Relaxed structures from a DFT study of CO adsorbed on bare GaP(110)

They can include metastable forms and reference structures, such as a clean host or a free molecule. Learned potentials proposed many of the starting structures, and made any amorphous part.

A slab (CGa30OP30), relaxed in r2SCAN+rVV10 with the first 24 atoms held:
62
Lattice="11.5331 0 0 0 10.8735 0 0 0 25" pbc="T T F"
P 1.923 1.507 5
P 5.767 1.509 5
P 9.61 1.507 5
P 1.922 6.945 5.001
P 5.767 6.945 5
P 9.611 6.945 5.001
Ga 0 0.376 5.609
Ga 3.845 0.375 5.609
Ga 7.688 0.375 5.609
Ga 0 5.812 5.609
Ga 3.845 5.813 5.609
Ga 7.689 5.813 5.609
Ga 1.923 2.694 7.054
Ga 5.767 2.695 7.055
Ga 9.611 2.694 7.054
P 0 4.058 7.123
P 3.844 4.06 7.124
P 7.689 4.06 7.124
Ga 1.922 8.131 7.055
Ga 5.767 8.131 7.055
Ga 9.611 8.131 7.055
P 0 9.496 7.125
P 3.844 9.496 7.125
P 7.689 9.496 7.125
Ga 0.001 0.001 9.047
Ga 7.688 0.001 9.047
P 1.923 1.38 9.045
P 5.766 1.38 9.046
P 9.611 1.379 9.044
Ga 0 5.441 9.044
Ga 3.844 5.439 9.046
Ga 7.689 5.441 9.045
P 1.923 6.819 9.047
P 5.766 6.819 9.047
P 9.611 6.82 9.046
Ga 3.844 -0.001 9.051
Ga 1.919 2.693 11.035
Ga 5.769 2.693 11.036
Ga 9.611 2.694 11.032
P 3.844 4.054 10.964
P 7.69 4.058 10.962
P 11.532 4.058 10.961
Ga 1.924 8.133 11.038
Ga 5.765 8.133 11.038
Ga 9.611 8.133 11.037
P 0.001 9.497 10.972
P 3.844 9.5 10.978
P 7.688 9.496 10.972
Ga 0.001 0.379 12.487
Ga 3.844 0.371 12.514
Ga 7.688 0.378 12.487
Ga 3.844 5.801 12.484
Ga 7.695 5.804 12.482
Ga 11.527 5.804 12.482
P 1.918 1.518 13.091
P 5.77 1.517 13.091
P 9.611 1.512 13.091
P 1.919 6.932 13.087
P 5.77 6.932 13.087
P 9.611 6.944 13.093
O 3.83 9.715 14.837
C 3.857 8.76 15.443
